| Compound | Space group | Functional | Result |
|---|---|---|---|
| ScZr3Nb intermetallic | P-1, no. 2 | r²SCAN | resistivity times mean free path along worst axis 24.4 ×10⁻¹⁶ Ω m² |
| Tb2Au2In intermetallic | P4/mbm, no. 127 | r²SCAN | states at the Fermi level per eV per atom of its element (Tb 5d) 0.91; states at the Fermi level per eV per atom of its element (Au 5d) 0.072; states at the Fermi level per eV per atom of its element (In 5s) 0.040; states at the Fermi level per eV per atom of its element (In 5p) 0.50 |
| strontium gold antimonide Sr2Au7Sb | P-4m2, no. 115 | r²SCAN | quadrupole coupling size (Sb) 212 MHz; highest NQR line (Sb) 63.7 MHz |
| Y13Co2 intermetallic | P-1, no. 2 | r²SCAN | volume 30.6 Å³ per atom |